According to r²SCAN, Sc on Hf's site next to W on Hf's site in monoclinic HfO2 (P21/c) (in its lowest form at each charge) (remark: not checked against measurements) has a relaxation volume of the defect with charge 0 of -4.1 Å³.

At the DD-r2SCAN level, Pt on Si's site in 3C-SiC (F-43m) (in its lowest form at each charge) (remark: the spin is unsure; not checked against measurements) shows a relaxation volume for q = -1, E_F at the VBM of 7.7 Å³, an Ω_rel for q = -1 with E_F at the conduction-band minimum of 8.0 Å³, a strain derivative of the defect formation energy, dE_f/dε, for biaxial tension in the (001) plane, q = -1, E_F at the VBM of -152 meV/% and a formation energy strain slope, uniaxial tension ∥ [110], q = -1, E_F − E_VBM = 0 of -80 meV/%.

At the HSEsol level, Y on the Zr site adjacent to Nb on the Zr site in monoclinic zirconium oxide (in its lowest form at each charge) (remark: not checked against measurements) shows a relaxation volume for q = -1, E_F at the VBM of 5.4 Å³ and an Ω_rel for q = -1 with E_F at the conduction-band minimum of 4.4 Å³.

At the DD-r2SCAN level, Be on Al's site next to S on N's site in wurtzite AlN (P63mc) (in its lowest form at each charge) (remark: not checked against measurements) shows a relaxation volume of the defect with charge 0 of 6.9 Å³, a rate of change of formation energy with (001) in-plane biaxial tensile strain at charge 0 of -148 meV/%, a dE_f/dε for uniaxial stress ∥ [100] (ε > 0 in tension, q = 0, min. over orientations) of -61 meV/% and a strain derivative of the defect formation energy for uniaxial stress along [100] (tensile strain positive), charge state 0, maximum over defect orientations of -35 meV/%.

At the r²SCAN level, La on the Al site adjacent to Hf on the Al site in α-aluminium oxide (in its lowest form at each charge) (remark: not checked against measurements) shows a relaxation volume of the defect with charge 0 of 30.4 Å³.